{"compound": "calcium ferrite-type strontium indate", "system": "gap: HSE06", "method": "the Bethe-Salpeter equation (on r2SCAN's bands)", "S_1 exciton binding energy (BSE) [eV]": 0.228, "energy of the first bright exciton relative to the lowest singlet exciton [meV]": 190, "offset above S_1 of the lowest singlet exciton that is not optically dark [meV]": 172}
{"compound": "MgTeO4", "space_group": "P2/c", "method": "the Bethe-Salpeter equation (on r2SCAN's bands)", "S_1 exciton binding energy (BSE) [eV]": 0.608, "energy of the first bright exciton relative to the lowest singlet exciton [meV]": 69, "offset above S_1 of the lowest singlet exciton that is not optically dark [meV]": 69, "total oscillator strength of the lowest bright exciton [per nm³]": 0.31, "f_osc (first bright exciton, optimal polarization) [per nm³]": 0.9, "exciton singlet–triplet splitting [meV]": 251.4}
{"compound": "I6 Mg1 Tl4", "space_group": "Im-3m", "method": "the Bethe-Salpeter equation (on r2SCAN's bands)", "S_1 exciton binding energy (BSE) [eV]": 0.284, "f_osc (first bright exciton, optimal polarization) [per nm³]": 0.5, "total oscillator strength of the lowest bright exciton [per nm³]": 0.46, "offset above S_1 of the lowest singlet exciton that is not optically dark [meV]": 33, "energy of the first bright exciton relative to the lowest singlet exciton [meV]": 33}
{"compound": "(CH3NH3)2ZnCl4", "space_group": "Cmce", "method": "the Bethe-Salpeter equation (on r2SCAN's bands)", "S_1 exciton binding energy (BSE) [eV]": 1.076, "exciton singlet–triplet splitting [meV]": 424.3, "f_osc (first bright exciton, optimal polarization) [per nm³]": 2.42, "total oscillator strength of the lowest bright exciton [per nm³]": 0.81, "offset above S_1 of the lowest singlet exciton that is not optically dark [meV]": 230, "energy of the first bright exciton relative to the lowest singlet exciton [meV]": 230}
{"compound": "Cd1 Cl3 Na1", "space_group": "Pnma", "method": "the Bethe-Salpeter equation (on r2SCAN's bands)", "S_1 exciton binding energy (BSE) [eV]": 0.802, "exciton singlet–triplet splitting [meV]": 148.3, "f_osc (first bright exciton, optimal polarization) [per nm³]": 1.0, "total oscillator strength of the lowest bright exciton [per nm³]": 0.34, "offset above S_1 of the lowest singlet exciton that is not optically dark [meV]": 51, "energy of the first bright exciton relative to the lowest singlet exciton [meV]": 51}
{"compound": "As2 Ca1 Hf1 O8", "space_group": "C2/m", "method": "the Bethe-Salpeter equation (on r2SCAN's bands)", "S_1 exciton binding energy (BSE) [eV]": 0.886, "exciton singlet–triplet splitting [meV]": 387.8, "f_osc (first bright exciton, optimal polarization) [per nm³]": 1.1, "total oscillator strength of the lowest bright exciton [per nm³]": 0.36, "offset above S_1 of the lowest singlet exciton that is not optically dark [meV]": 0.000, "energy of the first bright exciton relative to the lowest singlet exciton [meV]": 0.000}
{"compound": "Cs2 I6 Na1 Sc1", "space_group": "Fm-3m", "method": "the Bethe-Salpeter equation (on r2SCAN's bands)", "S_1 exciton binding energy (BSE) [eV]": 1.084, "exciton singlet–triplet splitting [meV]": 89.1, "f_osc (first bright exciton, optimal polarization) [per nm³]": 1.5, "total oscillator strength of the lowest bright exciton [per nm³]": 1.47, "offset above S_1 of the lowest singlet exciton that is not optically dark [meV]": 395, "energy of the first bright exciton relative to the lowest singlet exciton [meV]": 395}
{"compound": "In1 Li1 S4 Zn2", "space_group": "I-42m", "method": "the Bethe-Salpeter equation (on r2SCAN's bands)", "S_1 exciton binding energy (BSE) [eV]": 0.123, "f_osc (first bright exciton, optimal polarization) [per nm³]": 0.59, "total oscillator strength of the lowest bright exciton [per nm³]": 0.40, "offset above S_1 of the lowest singlet exciton that is not optically dark [meV]": 0.000, "energy of the first bright exciton relative to the lowest singlet exciton [meV]": 0.000}